DFT results

Task: estimate the r2SCAN+rVV10 and r2SCAN result for SrLaAsS (space group R3m).
Answer: largest shear thickness coupling k2 0.5 %, largest clamped film e31f 0.18 C/m² and largest harvesting figure 0.19 GPa

Q: What does r2SCAN+rVV10 and r2SCAN give for CdSbP (space group C2)?
A: The largest shear thickness coupling k2 is 1.4 %, the largest clamped film e31f is 0.77 C/m² and the largest harvesting figure is 3.5 GPa.

Task: estimate the DFT (r2SCAN) result for Cu<sub>3</sub>MgScSe<sub>4</sub> (space group P-43m).
Answer: largest shear thickness coupling k2 0.5 %, largest clamped film e31f 0.12 C/m² and largest harvesting figure 0.17 GPa

Task: estimate the r2SCAN+U and HSE06 result for MgCrTi(PO4)3 (space group R3c).
Answer: largest shear thickness coupling k2 0.4 %, largest clamped film e31f 0.12 C/m² and largest harvesting figure 0.18 GPa